Calculated properties

initially clean wurtzite ZnO(10-10) surface after adsorption of 4.5 HCl molecules per nm², reaction HCl(g) → HCl(surface, split or whole), 1.34 nm² surface cell by HSE06//r2SCAN+rVV10 (remark: not checked against measurements) → mean reaction energy between zero coverage and this coverage -2.04 eV, mean ΔE_rxn from 3.0 nm⁻² up to this coverage -1.90 eV
GaN(0001) with 75% of the surface Ga atoms terminated by NH2 and 25% by NH3, after replacement of 1.0 NH2/nm² with F, reaction NH2(surface) + 1/2 F2(g) → F(surface) + 1/2 N2(g) + H2(g), 1.05 nm² surface cell by rev-vdW-DF2//r2SCAN+rVV10 (remark: not checked against measurements; the polar slab has an unscreened field) → mean reaction energy between zero coverage and this coverage -3.12 eV
H-capped Si(100)-(2×1) dimer surface, one H per dimer atom, after Cl substitution of 1.7 H per square nanometre, reaction H(surface) + HCl(g) → Cl(surface) + H2(g), 1.18 nm² surface cell by rev-vdW-DF2//r2SCAN+rVV10 (remark: r2SCAN+rVV10 missed its lab check on metals) → mean reaction energy between zero coverage and this coverage -0.85 eV, mean ΔE_rxn from 0.8 nm⁻² up to this coverage -0.85 eV
hydroxylated monoclinic HfO2(-111) (2.3 terminal + 2.3 bridging OH nm⁻²) after adsorbing 0.8 HF nm⁻², reaction HF(g) → HF(surface, split or whole), 1.31 nm² surface cell by r2SCAN+rVV10 (remark: not checked against measurements) → mean reaction energy between zero coverage and this coverage -2.04 eV
initially bare Ge(100), with buckled dimers (p(2×2)), after adsorbing 7.8 Br per nm², reaction 1/2 Br2(g) → Br(surface), 1.28 nm² cell by r2SCAN+rVV10 (remark: this method missed its lab check on metals; a rebuilt layer, which a real surface needn't reach) → mean reaction energy between zero coverage and this coverage -1.69 eV, mean ΔE_rxn from 6.2 nm⁻² up to this coverage -0.50 eV
initially bare Si0.5Ge0.5(100), with buckled dimers (p(2×2)), after adsorbing 1.6 Br per nm², reaction 1/2 Br2(g) → Br(surface), 1.23 nm² surface cell by r2SCAN+rVV10 (remark: this method missed its lab check on metals; one random arrangement of the alloy) → mean reaction energy between zero coverage and this coverage -2.21 eV
rearranged amorphous SiO2 with free OH groups after adsorption of 2.8 HF/nm², reaction HF(g) → HF(surface, split or whole), 1.45 nm² surface cell by rev-vdW-DF2//r2SCAN+rVV10 (remark: not checked against measurements; a rebuilt layer, which a real surface needn't reach; its edge-sharing tetrahedra may be unusually reactive; one patch of a glass that a learned potential made) → mean reaction energy between zero coverage and this coverage -1.57 eV, mean ΔE_rxn from 1.4 nm⁻² up to this coverage -1.28 eV
hydroxylated bixbyite In2O3(111) slab with 3.4 OH_br per nm² plus 0.6 adsorbed HF per nm², reaction HF(g) → HF(surface, split or whole), 1.78 nm² surface cell by HSE06//r2SCAN+rVV10 (remark: not checked against measurements) → mean reaction energy between zero coverage and this coverage -1.38 eV
H adsorbed on clean Ni(100), coverage 12.5 nm⁻², reaction H(g) → H(surface), 0.96 nm² surface cell by r2SCAN+rVV10 (remark: this method missed its lab check) → mean reaction energy between zero coverage and this coverage -2.95 eV
Cl adsorbed on clean Ag(100), coverage 6.0 nm⁻², reaction Cl(g) → Cl(surface), 1.33 nm² surface cell by r2SCAN+rVV10 (remark: this method missed its lab check) → mean reaction energy between zero coverage and this coverage -3.43 eV
N adsorbed on clean Cu(110), coverage 11.2 nm⁻², reaction N(g) → N(surface), 0.72 nm² surface cell by rev-vdW-DF2//r2SCAN+rVV10 (remark: r2SCAN+rVV10 missed its lab check; a rebuilt layer, which a real surface needn't reach) → mean reaction energy between zero coverage and this coverage -4.43 eV
O adsorbed on clean Al(110), coverage 8.9 nm⁻², reaction 1/2 O2(g) → O(surface), 0.90 nm² surface cell by rev-vdW-DF2//r2SCAN+rVV10 (remark: r2SCAN+rVV10 missed its lab check; a rebuilt layer, which a real surface needn't reach) → mean reaction energy between zero coverage and this coverage -4.65 eV, mean ΔE_rxn from 6.7 nm⁻² up to this coverage -4.78 eV
initially bare Mo(110), after adsorbing 1.2 F per nm², reaction HF(g) → F(surface) + 1/2 H2(g), 0.84 nm² cell by RPBE//r2SCAN+rVV10 (remark: r2SCAN+rVV10 missed its lab check) → mean reaction energy between zero coverage and this coverage -0.93 eV
O adsorbed on clean Ru(0001), coverage 15.9 nm⁻², reaction 1/2 O2(g) → O(surface), 0.76 nm² surface cell by rev-vdW-DF2//r2SCAN+rVV10 (remark: r2SCAN+rVV10 missed its lab check) → mean reaction energy between zero coverage and this coverage -2.32 eV, mean ΔE_rxn from 11.9 nm⁻² up to this coverage -1.56 eV
rearranged form of amorphous Si3N4 with F and NH, after replacing 2.6 N per nm² by 3 F each, reaction N(surface) + 3/2 F2(g) → 3 F(surface) + 1/2 N2(g), 1.16 nm² surface cell by rev-vdW-DF2//r2SCAN+rVV10 (remark: not checked against measurements; a rebuilt layer, which a real surface needn't reach; its edge-sharing tetrahedra may be unusually reactive; one patch of a glass that a learned potential made) → mean reaction energy between zero coverage and this coverage -11.11 eV
initially bare GaAs(110), after adsorbing 4.4 HF per nm², reaction HF(g) → HF(surface, split or whole), 1.35 nm² cell by RPBE//r2SCAN+rVV10 (remark: r2SCAN+rVV10 missed its lab check on metals) → mean reaction energy between zero coverage and this coverage -0.61 eV, mean ΔE_rxn from 2.2 nm⁻² up to this coverage -0.65 eV